the reaction Ta((CH3)3CN)(N(CH3)2)2(NH2)* → Ta((CH3)3CN)(N(CH3)2)2(NH)* + H* on N-terminated ε-TaN(10-11) was studied in harmonic transition-state theory on optB88-vdW//rev-vdW-DF2 (remark: the same calculation in rev-vdW-DF2 missed its lab check on barriers), where its 200 °C forward rate constant, log10(k/s⁻¹) equals 3.0, its 300 °C forward rate constant, log10(k/s⁻¹) equals 4.8, its 400 °C forward rate constant, log10(k/s⁻¹) equals 6.0 and its log10(k_rev/s⁻¹) at 300 °C, per site at unit coverages equals -3.3.
the reaction (CH3)2NNH2* → N(CH3)2* + NH2* on Ru(0001) precovered with 1.3 hfac per nm² (1.59 nm² cell, hfac: hexafluoroacetylacetonate) was studied in harmonic transition-state theory on r2SCAN+rVV10//rev-vdW-DF2 (remark: the same calculation in rev-vdW-DF2 missed its lab check on clean surfaces' barriers; may be too fast, as any rise to the separated fragments isn't counted), where its 200 °C forward rate constant, log10(k/s⁻¹) equals 7.0, its 300 °C forward rate constant, log10(k/s⁻¹) equals 8.1 and its 400 °C forward rate constant, log10(k/s⁻¹) equals 8.9.
HI* → H* + I* on CH2CHCH2-precovered Rh(111) (3.0 CH2CHCH2/nm²) (1.01 nm² of surface per periodic cell) was studied in harmonic transition-state theory on r2SCAN+rVV10//rev-vdW-DF2 (remark: the same calculation in rev-vdW-DF2 missed its lab check on clean surfaces' barriers; an adsorbed state may be short-lived; the saddle is mainly another motion than the bond's breaking; the slab's lower magnetic state isn't used), where its 200 °C forward rate constant, log10(k/s⁻¹) equals 10.9, its 300 °C forward rate constant, log10(k/s⁻¹) equals 11.1 and its 400 °C forward rate constant, log10(k/s⁻¹) equals 11.2.
Al(CH3)2ClF(a) → Al(CH3)ClF(a) + CH3(a), RuAl(110), Al/Ru termination was studied in harmonic transition-state theory on r2SCAN+rVV10//rev-vdW-DF2 (remark: the same calculation in rev-vdW-DF2 missed its lab check on barriers; an adsorbate has partly split; the barrier may be too low, as DFT didn't follow the whole path; the slab's lower magnetic state isn't used), where its 200 °C forward rate constant, log10(k/s⁻¹) equals 10.7, its 300 °C forward rate constant, log10(k/s⁻¹) equals 11.1 and its 400 °C forward rate constant, log10(k/s⁻¹) equals 11.4.
Within harmonic transition-state theory on rev-vdW-DF2, N2H4* → 2 NH2* over iridium(211) bearing 1.6 (EtCp) per nm² (1.82 nm² of surface per periodic cell) (remark: this method missed its lab check on clean surfaces' barriers) is found to have a 200 °C forward rate constant, log10(k/s⁻¹) of 11.8, a 300 °C forward rate constant, log10(k/s⁻¹) of 12.1, a 400 °C forward rate constant, log10(k/s⁻¹) of 12.3 and a log10(k_rev/s⁻¹) at 300 °C, per site at unit coverages of -10.2.
the SiH2I2* → SiH2I* + I* step on a CoSi(100) slab with Co/Si termination and 1.3 iPr-amd per nm² already adsorbed (1.56 nm² cell, iPr-amd: N,N'-diisopropylacetamidinate) was studied in harmonic transition-state theory on r2SCAN+rVV10//rev-vdW-DF2 (remark: the same calculation in rev-vdW-DF2 missed its lab check on clean surfaces' barriers; the slab's lower magnetic state isn't used), where its 200 °C forward rate constant, log10(k/s⁻¹) equals 5.3, its 300 °C forward rate constant, log10(k/s⁻¹) equals 6.7, its 400 °C forward rate constant, log10(k/s⁻¹) equals 7.6, its log10(k_rev/s⁻¹) at 300 °C, per site at unit coverages equals -3.8 and its base-10 logarithm of the reaction probability per incident gas molecule at 300 °C, if not blocked by the layer equals 0.0.
Within harmonic transition-state theory on RPBE//rev-vdW-DF2, the reaction AlH3(N(CH3)3)* → AlH2(N(CH3)3)* + H* on Al-terminated Al3Ti(110) precovered with 10.0 Cl per nm² (1.4 nm² of surface per periodic cell) (remark: the surface itself rearranges; an adsorbed state may be short-lived; it may split as it lands; the layer has a lower arrangement that the search missed; the layer rearranges into a higher form than its reference, and a lower one may exist; may include a further rebuilding of the surface; no saddle, and the path may rise further; may be too fast, as any rise to the separated fragments isn't counted; the reactant is unbound in this method, so this means little) is found to have a 200 °C forward rate constant, log10(k/s⁻¹) of 7.4, a 300 °C forward rate constant, log10(k/s⁻¹) of 8.4 and a 400 °C forward rate constant, log10(k/s⁻¹) of 9.1.
the reaction SiN(CH3)2* + H* → HN(CH3)2* + Si* on Si-terminated ZrSi2(021) (axes c < a < b) was studied in harmonic transition-state theory on rev-vdW-DF2 (remark: this method missed its lab check on barriers; the saddle is only one stage's, and another may be higher; DFT didn't follow the whole path), where its log10 of the forward rate coefficient in s⁻¹ per surface site at 200 °C, for unit coverages of the reactants equals -6.1, its log10 of the forward rate coefficient in s⁻¹ per surface site at 300 °C, for unit coverages of the reactants equals -2.9, its log10 of the forward rate coefficient in s⁻¹ per surface site at 400 °C, for unit coverages of the reactants equals -0.7 and its log10(k_rev/s⁻¹) at 300 °C, per site at unit coverages equals 3.7.
the reaction Hf(CpH)Cl* → HfCl* + CpH* on Hf/N-terminated HfN(100) was studied in harmonic transition-state theory on r2SCAN+rVV10//rev-vdW-DF2 (remark: the same calculation in rev-vdW-DF2 missed its lab check on barriers; DFT didn't follow the whole path), where its 200 °C forward rate constant, log10(k/s⁻¹) equals -2.9, its 300 °C forward rate constant, log10(k/s⁻¹) equals -0.2, its 400 °C forward rate constant, log10(k/s⁻¹) equals 1.7 and its log10(k_rev/s⁻¹) at 300 °C, per site at unit coverages equals 7.3.
Cp2MoH2_ads → CpMoH2_ads + Cp_ads on Mo(110) precovered with 11.4 nm⁻² of H (1.75 nm² of surface per periodic cell) was studied in harmonic transition-state theory on optB88-vdW//rev-vdW-DF2 (remark: the same calculation in rev-vdW-DF2 missed its lab check on clean surfaces' barriers; an adsorbate's ring lies on the surface, and has nearly left its metal; an adsorbed state may be short-lived; may be too fast, as any rise to the separated fragments isn't counted), where its 200 °C forward rate constant, log10(k/s⁻¹) equals 10.6, its 300 °C forward rate constant, log10(k/s⁻¹) equals 10.9 and its 400 °C forward rate constant, log10(k/s⁻¹) equals 11.1.
Within harmonic transition-state theory on optB88-vdW//rev-vdW-DF2, the dissociation of SiH2N(C(CH3)(NCH3))(CH3)* into Me-amd* and SiH2* on Co/Si-terminated CoSi2(110) (Me-amd: N,N'-dimethylacetamidinate) (remark: the same calculation in rev-vdW-DF2 missed its lab check on barriers) is found to have a 200 °C forward rate constant, log10(k/s⁻¹) of 8.3, a 300 °C forward rate constant, log10(k/s⁻¹) of 9.2, a 400 °C forward rate constant, log10(k/s⁻¹) of 9.9 and a log10(k_rev/s⁻¹) at 300 °C, per site at unit coverages of 7.6.
the reaction Cu(dmap)2* → Cu(dmap)* + dmap* on Al-terminated θ-CuAl2(001) precovered with 16.4 H per nm² (1.83 nm² cell, dmap: 1-dimethylamino-2-propoxide) was studied in harmonic transition-state theory on RPBE//rev-vdW-DF2 (remark: the surface itself rearranges; a bond is so stretched that an adsorbate may be little more than its pieces; the layer rearranges into a higher form than its reference, and a lower one may exist; an adsorbed state may be short-lived; it may split as it lands; may include a further rebuilding of the surface; may be too fast, as any rise to the separated fragments isn't counted), where its 200 °C forward rate constant, log10(k/s⁻¹) equals 13.0, its 300 °C forward rate constant, log10(k/s⁻¹) equals 13.1 and its 400 °C forward rate constant, log10(k/s⁻¹) equals 13.1.